DFT results

r2SCAN predicts that the (131) surface of Y2Sc4SiS5 (C2/m) has an E$_{vac}$ − E$_{F}$ of 2.83 eV.

r2SCAN gives SrTiPd2Bi2 (I-42d) a formation energy from the elements of -0.58 eV/atom.

HSE06 gives zinc disulfide (ZnS$_{2}$) (Pa$\bar{3}$) (wavelength: 193) a HSE06 refractive index at 193 nm of 3.06 and a Δn at 193 nm (HSE06 bands) of 0.000.

Boltzmann equation in PET-MAD, on a structure that the potential relaxed and DFT didn't gives tripotassium orthovanadate (K$_{3}$VO$_{4}$) (Pnma) (temperature: 300) a mean frequency-normalised phonon linewidth at 300 K from MLIP-based Boltzmann transport of 12.27 %.

HSE06 predicts that Tl2MgSnTe4 (I-42m) has a computed energy band gap of 0.95 eV.

HSE06 gives Sr2AgInAsPH2 (Pmna) a computed minimum direct band gap of 1.76 eV.

rev-vdW-DF2 gives gallium(I) iodide (GaI) (Cmcm) an average volume per atom of 32.3 Å³ per atom.

r2SCAN gives Be$_{2}$CuBS$_{4}$ (Pmc2$_{1}$) an electronic part of the relative permittivity (ε$_{el}$) of 6.18, a lowest Γ-point optical vibrational wavenumber of 93 cm⁻¹, a frequency of the highest optical mode at the Γ point (LO–TO splitting included) of 700 cm⁻¹ and an average frequency ω$_{avg}$ of the polar lattice vibrations of 552 cm⁻¹.